Simulation summary

Q: What does PBEsol+D3(BJ) give for orthorhombic Bi$_2$MgO$_6$ (space group Cmmm) (remark: doubtful: it includes the strain energy of another functional's geometry)?
A: The ΔE vs. P42/mnm order is 50.37 meV/atom.

Task: estimate the r2SCAN result for tetragonal Mn$_3$CrMo$_4$ (space group P4/mmm) (+3% (001) biaxial strain) (remark: doubtful).
Answer: cell volume per atom 14.5 Å³ per atom

Task: estimate the rMS-RPBEl result for tetragonal GaAl$_2$P$_2$As (space group I4mm).
Answer: E$_{form}$ -0.18 eV atom⁻¹

Q: What does PBEsol give for Sr4Hf3TiO11 (space group Pm)?
A: The E$_{form}$ is -3.21 eV atom⁻¹.